compound & space group & theory & remark & alloy formation enthalpy from the C2/m parent compounds BiSbTe$_{3}$ and BiSbSe$_{3}$ [meV/atom] \\
\hline
Bi$_{4}$Sb$_{4}$Se$_{7}$Te$_{5}$ & P2/m & r2SCAN+D3(BJ) & doubtful: it includes the strain energy of another functional's geometry & -3.823 \\
Bi4Sb4Te11Se & Pm & r2SCAN+D3(BJ) & doubtful: it includes the strain energy of another functional's geometry & 8.062 \\
Bi$_{4}$Sb$_{4}$Se$_{11}$Te & Pm & MACE-MPA-0 (machine-learned potential) & doubtful: it includes the strain energy of another functional's geometry & -2.879 \\